{"compound": "Ba₁₇Ca₉MnO₂₇ (barium calcium manganese oxide)", "space_group": "P3m1", "method": "PBE0", "remark": "the magnetic order is undecided", "largest atomic moment [μB]": 3.92, "magnetisation [T]": 0.06}
{"compound": "NbAu intermetallic", "space_group": "P4/nmm", "method": "DFT-r2SCAN", "remark": "the magnetic order is undecided", "largest atomic moment [μB]": 0.40, "magnetisation [T]": 0.00, "size of the spin polarisation at Fermi level [%]": 0.00, "lead of parallel spins over the best other order [meV per magnetic atom]": -4}
{"compound": "WBe8Si7As12P4", "space_group": "P1", "method": "DFT-r2SCAN", "remark": "the magnetic order is undecided", "largest atomic moment [μB]": 1.02, "magnetisation [T]": 0.04}
{"compound": "La₉Ni₅O₁₉ (lanthanum nickel oxide)", "space_group": "P4/mmm", "method": "DFT-r2SCAN", "largest atomic moment [μB]": 1.50, "magnetisation [T]": 0.00, "size of the spin polarisation at Fermi level [%]": 0.00, "lead of parallel spins over the best other order [meV per magnetic atom]": -62}
{"compound": "Sc₁₅In₁₆ZrS₄₈ (scandium indium zirconium sulfide)", "space_group": "P1", "method": "HSE06+D3", "remark": "the magnetic order is undecided", "largest atomic moment [μB]": 0.41, "magnetisation [T]": 0.01}
{"compound": "Y₂VO₅ (yttrium vanadium oxide)", "space_group": "C2/c", "method": "DFT-HSE06", "remark": "the magnetic order is undecided", "largest atomic moment [μB]": 0.71, "magnetisation [T]": 0.10, "lead of parallel spins over the best other order [meV per magnetic atom]": 0.0}
{"compound": "ThNiBN", "space_group": "P4/nmm", "method": "DFT-r2SCAN", "largest atomic moment [μB]": 0.34, "magnetisation [T]": 0.00, "size of the spin polarisation at Fermi level [%]": 0.00, "lead of parallel spins over the best other order [meV per magnetic atom]": -5}
{"compound": "ZrCoIn intermetallic", "space_group": "P-62m", "method": "r2SCAN+rVV10", "remark": "the magnetic order is undecided", "largest atomic moment [μB]": 1.33, "magnetisation [T]": 0.08, "size of the spin polarisation at Fermi level [%]": 11, "lead of parallel spins over the best other order [meV per magnetic atom]": -58}
{"compound": "Co₅Al intermetallic", "space_group": "P-62m", "method": "DFT-r2SCAN", "largest atomic moment [μB]": 1.85, "magnetisation [T]": 1.48, "size of the spin polarisation at Fermi level [%]": 47, "lead of parallel spins over the best other order [meV per magnetic atom]": 103}
{"compound": "Cu₃SiO₄", "space_group": "I-42m", "method": "r2SCAN+U+rVV10", "largest atomic moment [μB]": 0.55, "magnetisation [T]": 0.00, "lead of parallel spins over the best other order [meV per magnetic atom]": -4}
{"compound": "Na2VO3", "space_group": "C2/m", "method": "DFT-r2SCAN", "remark": "the magnetic order is undecided", "largest atomic moment [μB]": 0.80, "magnetisation [T]": 0.18}
{"compound": "Sc₂Zr intermetallic", "space_group": "C2/m", "method": "DFT-r2SCAN", "remark": "the magnetic order is undecided", "largest atomic moment [μB]": 0.23, "magnetisation [T]": 0.10, "size of the spin polarisation at Fermi level [%]": 29, "lead of parallel spins over the best other order [meV per magnetic atom]": 2}